Computed values

ScGe2Sb3Te8 (Cm), sheet, 1 layer / HSE12 (remark: doubtful) / EA: 4.41 eV
Ga2SeS (R3m), two-dimensional crystal, 3-layer slab / HSE06@PBE (remark: doubtful) / EA: 3.33 eV
Ca3InN3 (Cmcm), (001) surface, thickness t = 12.5 Å / vdW-DF-C09 / EA: 2.87 eV
FrOsF6 (R-3), (11-20) surface, thickness t = 8.1 Å / r2SCAN+D3(BJ)-ATM / EA: 5.11 eV
Fr2NbSeBr5 (I4mm), (100) surface, 3.8 Å film / DFT-PBEsol / EA: 4.41 eV
MnNiS4, P_S (next to 1 Mn and 2 Ni) in a sheet, sublattice concentration 1/24 / DFT (r2SCAN) (remark: doubtful) / EA: 5.75 eV
ScSiSe3, Tl substituting for Si in a sheet, 1 in 8 / r2SCAN+D3(BJ) / EA: 5.33 eV
NaLi2Sb (Fm-3m), (110) surface, thickness t = 16.7 Å / MS0 / EA: 2.59 eV
Ga2Te5, two-dimensional crystal / DFT (r2SCAN) / EA: 4.04 eV
Zn6S5Te (C2), (100) surface, thickness t = 5.8 Å / hybrid DFT (HSE06) / EA: 3.23 eV
PrAlH6 (R-3m), (11-20) surface, thickness t = 15.7 Å / hybrid DFT (HSE06) / EA: 3.10 eV
PbBrI (Pnma), (001) surface, thickness t = 10.6 Å / DFT-PBEsol / EA: 4.26 eV
CaBiS2Br (C2/m), (100) surface, thickness t = 13.2 Å / rSCAN / EA: 4.29 eV
Fr2TlRhF6 (Fm-3m), (110) surface, thickness t = 9.8 Å / r2SCAN+SOC / EA: 3.51 eV
CuIn2AsTe2 (I-4m2), (100) surface, thickness t = 4.4 Å / DFT (r2SCAN) / EA: 3.88 eV
CdInPSe, slab cut parallel to the (11-20) plane, thickness t ≈ 8 Å (ordered-cell indices), Sb substitution at the outermost P sites / hybrid DFT (HSE06) / EA: 3.53 eV
FrScSe2 (P63/mmc), (11-20) surface, 4.0 Å film / N12-SX / EA: 1.71 eV
La4CoCl5 (C2/m), (010) surface, thickness t = 8.7 Å / DFT (LDA) / EA: 2.47 eV
MgVO3 (Cmcm), (010) surface, 5.1 Å film / hybrid DFT (HSE06) / EA: 3.08 eV
CePdSb (P63/mmc), (11-20) surface, thickness t = 4.6 Å / r2SCAN+SOC / EA: 3.98 eV
KNaZnO2 (C2/c), (110) surface, thickness t = 9.7 Å / r2SCAN+D4 / EA: 1.08 eV
CuGe2As3 (Cc), (010) surface, thickness t = 11.9 Å / HSEsol / EA: 4.69 eV
YTaN2O (Pmc21), (110) surface, thickness t = 9.0 Å / DFT-PBEsol / EA: 2.90 eV
ZnMoO4 (P21/c), (010) surface, thickness t = 10.2 Å / HSE12 / EA: 3.30 eV